Calculations on a free-standing (011) slab of polar orthorhombic (Pca21) Hf0.5Zr0.5O2 with 4 cation layers (c-axis polarization, alternating hafnium and zirconium planes, uptake of 1 OH⁻ per 37 Å² on the positive face and as many H⁺ on the negative face) with PBEsol on r2SCAN+rVV10 geometries (remark: not checked against measurements; the bare film is only metastable) yield a ΔE_rxn per pair of charges added to the faces (clean-slab reference, H2O consumed, exothermic if negative) of -3.162 eV.
Calculations on a slab model of the tetragonal HfO2 (112) surface (P42/nmc, free-standing, 8 cation layers) (indexed in a 3.6 × 3.6 × 5.2 Å basis, double-sided replacement of oxygen with NH, 3 per side per 36 Å² cell) with r2SCAN+rVV10 (remark: not checked against measurements; the bare film is only metastable) yield a reaction energy relative to the bare film per O replaced by NH, with NH3 consumed and H2O released (negative if favorable) of 0.794 eV.
Calculations on a free-standing (001) slab of polar orthorhombic (Pca21) ZrO2 with 2 cation layers (polarization along c, H2O adsorbed on both sides, 2 per side per 27 Å² surface cell) with r2SCAN+rVV10 (remark: this method missed its lab check; includes the effect of the field from its faces' net charge; it may have no barrier to the lower form; rough, as the bare film leaves this phase; only metastable) yield an adsorption energy per H2O relative to the bare film (negative if favorable) of -1.376 eV.